Simulation summary

Calculations on an O atom (of a hydroxyl; neighbours Zn at 1.99 Å (which has 4 O), Zn at 2.00 Å (5 O), Zn at 2.07 Å (5 O); H at 1.008 Å; 1.01 Å from the defect) at interstitial H (charge +1; as a hydroxyl; nearest metals Zn at 2.4 Å, Zn at 2.5 Å, Zn at 2.5 Å, Zn at 2.6 Å and Zn at 2.8 Å) in amorphous Ga-Zn oxide (Ga:Zn = 1:5) with LAK with a full core hole on r2SCAN geometries (remark: such values missed their lab check; a learned potential made the glass; includes a lasting rearrangement of the glass) yield a chemical shift of the O K absorption edge onset vs. the same atom with the defect absent of 1.94 eV and a centre-of-gravity shift of the O K-edge absorption spectrum with respect to the same atom in the defect-free cell of 1.36 eV.